## amorphous InGaZnO₄ with a low mass density of 5.24 g cm⁻³, O atom (bonded to 2 Ga and 1 Zn; 2.88 Å from the defect) at interstitial H (charge -1; as H on metal; nearest metals Ga at 1.6 Å, Zn at 2.4 Å, Zn at 2.4 Å, Zn at 2.8 Å and In at 3.0 Å)
DFT (r2SCAN) results
remark: such values missed their lab check; a learned potential made the glass; usually not the lowest form at this charge
NQCC C_Q for ¹⁷O: 4.02 MHz
electric field gradient asymmetry parameter: 0.89